First-principles data

At the HSE06 hybrid DFT level, Si dangling bond back-bonded to two Si and one O near the interface of the Hf0.5Zr0.5O2/SiO2/Si(001) stack (d = 0.5 Å into Si, interface 4: lower Si(001)/SiO2) (remark: one site in one model; this method failed its lab check) shows a vertical trap level E_T − E_V(Si) for charge -1 → 0 of 0.55 eV, a Franck-Condon relaxation energy in charge state 0 after the vertical transition from -1 of 0.55 eV and a ΔQ (0/-1) of 3.1 amu^½ Å.
According to HSE06 hybrid DFT, H interstitial near the interfaces of HfO2 on SiO2 on Si(001) (6.5 Å into Si, measured from interface 1, the upper (001) Si face in contact with SiO2, 2 Si bonds (q = +1), 1 Si bonds (q = -1)) (remark: one site in one model; a metastable level; its depth differs with its charge; this method missed its lab check; includes rebonding) has a vertical trap level E_T − E_V(Si) for charge +1 → 0 of 1.12 eV, a Franck-Condon relaxation energy in charge state 0 after the vertical transition from +1 of 0.22 eV, a vertical trap level E_T − E_V(Si) for charge 0 → +1 of 0.80 eV, a Franck-Condon relaxation energy in charge state +1 after the vertical transition from 0 of 0.10 eV and a ΔQ (+1/0) of 5.4 amu^½ Å.
At the HSE06 hybrid DFT level, a near-interface Si vacancy in HfO2/Si(001) (Si region, 8.5 Å from its upper (001) boundary with HfO2 (interface no. 1), 4 Si in the site's first coordination shell) (remark: one site in one model; one charge is only metastable; this method missed its lab check) shows a vertical trap level E_T − E_V(Si) for charge +2 → +1 of -0.02 eV, a Franck-Condon relaxation energy in charge state +1 after the vertical transition from +2 of 0.20 eV, a vertical trap level E_T − E_V(Si) for charge +1 → +2 of -0.40 eV, a Franck-Condon relaxation energy in charge state +2 after the vertical transition from +1 of 0.19 eV and a ΔQ (+2/+1) of 3.8 amu^½ Å.
According to HSE06 hybrid DFT, an unsaturated bond on a Si atom bonded to three O atoms, close to the interface of SiO2 on Si(111) (distance from interface 2 into the amorphous SiO2: 4.8 Å) (remark: one site in one model; one charge is only metastable; this method missed its lab check) has a vertical trap level E_T − E_V(Si) for charge -1 → 0 of 0.64 eV, a Franck-Condon relaxation energy in charge state 0 after the vertical transition from -1 of 1.32 eV and a ΔQ (0/-1) of 2.5 amu^½ Å.
At the HSE06 hybrid DFT level, a Si dangling bond (backed by two Si and one O) near the interface of ZrO2/SiO2 on Si(001) (0.5 Å into the Si from interface 4, the lower (001) face of Si against SiO2) (remark: one site in one model; this method failed its lab check) shows a vertical trap level E_T − E_V(Si) for charge -1 → 0 of 0.54 eV, a Franck-Condon relaxation energy in charge state 0 after the vertical transition from -1 of 0.56 eV and a ΔQ (0/-1) of 3.1 amu^½ Å.
At the HSE06 hybrid DFT level, an N vacancy near the interface of Si3N4 on Si(001) (0.2 Å into the amorphous Si3N4 from interface 2, at a site bonded to 3 Si) (remark: one site in one model; this method missed its lab check) shows a vertical trap level E_T − E_V(Si) for charge 0 → -1 of 1.23 eV, a Franck-Condon relaxation energy in charge state -1 after the vertical transition from 0 of 0.52 eV, a vertical trap level E_T − E_V(Si) for charge -1 → 0 of 0.27 eV, a Franck-Condon relaxation energy in charge state 0 after the vertical transition from -1 of 0.44 eV and a ΔQ (0/-1) of 1.9 amu^½ Å.
At the HSE06 hybrid DFT level, H_i in the interfacial region of Si4O5N2 on Si(001) (0.9 Å into the Si from interface 1, bonded to 1 N at charge +1, bonded to 1 Si at charge -1) (remark: one site in one model; a metastable level; a lower state of another sort isn't counted; this method missed its lab check; includes rebonding) shows a vertical trap level E_T − E_V(Si) for charge 0 → -1 of 0.77 eV, a Franck-Condon relaxation energy in charge state -1 after the vertical transition from 0 of 0.42 eV and a ΔQ (0/-1) of 7.6 amu^½ Å.